Calculated properties

AM05+U predicts that spinel In2MnO4 (+0.75% isotropic strain within the (001) plane) has a net moment of 0.00 μB per atom.
BLYP gives AgLaO2 in P63/mmc, #194 (at a pressure of 10 GPa) (remark: without LO-TO splitting) a top optical phonon of 649 cm⁻¹.
DFT-PBEsol predicts that Al3Au3Hf2 in Amm2, #38 (keeping the Hf2Au3Ga3 lattice) has a density of states within about 0.2 eV of the Fermi level of 0.468 states/eV per atom.
DFT (r2SCAN) gives HgNi3OF6 in Cmc21 a net moment of 0.00 μB per atom.